## W6P5N in P-62m
SevenNet-l3i5 (machine-learned potential) results
bulk modulus: 238 GPa

## Ra2ZnBi2 in #72
PET-MAD-S 1.6 (machine-learned potential) results
bulk modulus: 32 GPa

## AuInSn in #12
DFT-PBEsol results
bulk modulus: 63 GPa

## TiVO4 in #26
SevenNet-0 (machine-learned potential) results
bulk modulus: 66 GPa

## KNa2Au3As2 in R-3m
SG4 results
bulk modulus: 34 GPa

## FeMn2CoNi8 in #162
DFT-PBEsol results
bulk modulus: 187 GPa

## Ti3Rh3Pt3CuPd2 in #2
DFT-PBEsol results
bulk modulus: 241 GPa

## Hf2ZrIn3 in #65
MACE-MPA-0 (machine-learned potential) results
bulk modulus: 107 GPa

## HfTi5V2N4 in Pm
PET-MAD-S 1.6 (machine-learned potential) results
bulk modulus: 190 GPa

## RbLiGeF6 in #149
SevenNet-l3i5 (machine-learned potential) results
bulk modulus: 29 GPa

## Sc2TaCo3 in #123
DFT-r2SCAN results
bulk modulus: 133 GPa

## Rb2SrSn2Se4 in #12
DFT-PBEsol results
bulk modulus: 22 GPa

## ordered Hg0.4Zn0.6S0.6Te0.4 in #8
PET-OMat-S (machine-learned potential) results
bulk modulus: 49 GPa

## Pt5PdCu6 in P2/m
EAM (force field) results
bulk modulus: 188 GPa

## Pb5STe4 in Immm
SevenNet-l3i5 (machine-learned potential) results
bulk modulus: 39 GPa

## NbPtNi4 in #216
SevenNet-0 (machine-learned potential) results
bulk modulus: 216 GPa

## CoCuSn4 in #166
DFT-PBEsol results
bulk modulus: 89 GPa

## GaIn5P3Sb3 in #25
DFT-r2SCAN results
bulk modulus: 55 GPa

## CaZn4Si3 in #123
DFT (LDA) results
bulk modulus: 87 GPa

## MgY2MnB in P4/mmm
DFT-PBEsol results
bulk modulus: 70 GPa

## ordered CdSi0.5Ge0.5P0.5As1.5 in #1
DFT-r2SCAN results
bulk modulus: 68 GPa

## Pd4Co3CuO8 in #166
CHGNet 0.3.0 (machine-learned potential) results
bulk modulus: 160 GPa

## LaCoGe2Si in #42
DFT-PBEsol results
bulk modulus: 113 GPa

## AuAsTe in #14
DFT-PBEsol results
bulk modulus: 52 GPa